Simulation summary

Ta2Si4CGe5 (space group P3m1)
functional: revPBE
density of states within about 0.4 eV of the Fermi level: 0.557 states/eV per atom

VSeTe (space group P-3m1), P-3m1 order with 10% unlike pairs
functional: DFT-LDA
density of states within about 0.4 eV of the Fermi level: 0.743 states/eV per atom
spin polarisation near the Fermi level: -10.78 %
largest spin moment on one atom: 0.540 μB

filled skutterudite LaFe4P12, -1.6% uniaxial strain along [111]
functional: RPBE
density of states within about 0.4 eV of the Fermi level: 0.303 states/eV per atom

Cu2NiTi3S8 (space group R-3m), +1.6% biaxial strain in the (0001) plane
functional: DFT (PBE)
density of states within about 0.4 eV of the Fermi level: 0.409 states/eV per atom
spin polarisation near the Fermi level: 11.91 %
largest spin moment on one atom: 0.850 μB
energy relative to the unstrained cell: 3.890 meV/atom
mean in-plane stress, positive in tension: 2.283 GPa

Cu4Mn4PAs3 (space group Amm2), -2% biaxial strain in the (001) plane
functional: DFT (PBEsol)
remark: not the ground state
density of states within about 0.4 eV of the Fermi level: 0.675 states/eV per atom
spin polarisation near the Fermi level: -16.44 %
largest spin moment on one atom: 2.495 μB
energy relative to the unstrained cell: 4.628 meV/atom

La2Mn3Ir3Ge4 (space group P2/m), +1.5% biaxial strain in the (001) plane, other dimensions held
functional: DFT (PBE)
density of states within about 0.4 eV of the Fermi level: 0.615 states/eV per atom
spin polarisation near the Fermi level: -30.15 %
largest spin moment on one atom: 3.154 μB

RbAg4In6 (space group P-6m2)
functional: DFT-LDA
density of states within about 0.4 eV of the Fermi level: 0.333 states/eV per atom

RuCo2Ni2Si10 (space group I4mm), at 8 GPa
functional: DFT (PBEsol)
density of states within about 0.4 eV of the Fermi level: 0.268 states/eV per atom

MnCoP (space group Pnma), -0.5% biaxial strain in the (100) plane
functional: DFT (PBEsol)
density of states within about 0.4 eV of the Fermi level: 0.531 states/eV per atom
spin polarisation near the Fermi level: -13.45 %
largest spin moment on one atom: 2.471 μB
energy relative to the unstrained cell: 0.713 meV/atom
mean in-plane stress, positive in tension: -2.164 GPa

Mo2CoNiP2 (space group P-62m)
functional: r2SCAN meta-GGA
density of states within about 0.4 eV of the Fermi level: 0.565 states/eV per atom

Ti2CoNi3Si6 (space group Amm2), +3% uniaxial strain along [001]
functional: r2SCAN meta-GGA
density of states within about 0.4 eV of the Fermi level: 0.276 states/eV per atom

GaAlNAs (space group P3m1), +2% biaxial strain in the (0001) plane
functional: r2SCAN meta-GGA
density of states within about 0.4 eV of the Fermi level: 0.081 states/eV per atom

hP12-WB2 (space group P63/mmc), -2.4% biaxial strain in the (10-10) plane, other dimensions held
functional: DFT (PBEsol)
density of states within about 0.4 eV of the Fermi level: 0.250 states/eV per atom

Ta5WC2N4 (space group Cm)
functional: r2SCAN meta-GGA
density of states within about 0.4 eV of the Fermi level: 0.140 states/eV per atom

La3In4Ge (space group I4/mcm), -0.75% biaxial strain in the (110) plane
functional: DFT (PBEsol)
density of states within about 0.4 eV of the Fermi level: 0.622 states/eV per atom
energy relative to the unstrained cell: 0.682 meV/atom
mean in-plane stress, positive in tension: -0.420 GPa

Al5BN3P3 (space group Cm)
functional: DFT (PBE)
density of states within about 0.4 eV of the Fermi level: 0.048 states/eV per atom